DFT results

rhombohedral Zn₄CdS₄Te (R3m, no. 160), (0001) plane strained biaxially by +1%
functional: PET-OMAD-S (machine-learned potential)
E_strained − E_unstrained: 1.648 meV/atom
mean in-plane stress (negative in compression): 1.189 GPa

TaNbSe5 (Cm), +3% uniaxial strain along [001], other dimensions held
functional: PBE
E_strained − E_unstrained: 1.109 meV/atom
σ (uniaxial, tension positive): 0.561 GPa

Tl2O, sheet, +1.5% biaxial strain in its plane
functional: r²SCAN
E_strained − E_unstrained: 1.886 meV/atom
avg. in-plane σ2D (tension > 0): 0.681 N/m

monoclinic Ge₃Si₃N₈ (Pm, no. 6), ε = +3% along [100], all other strain components zero
functional: CHGNet 0.3.0 (machine-learned potential)
E_strained − E_unstrained: 7.861 meV/atom
σ (uniaxial, tension positive): 7.130 GPa